Computed values

Crystal & Space group & Case & Method & E_surf [J/m2] \\
\hline
Ti2VSi2 & P4/mbm & (100) surface, 12.9 Å film & DFT-PBEsol & 2.84 \\
Ti2TaGe & P4/mmm & (110) surface, film thickness 9.4 Å & r2SCAN+SOC & 1.92 \\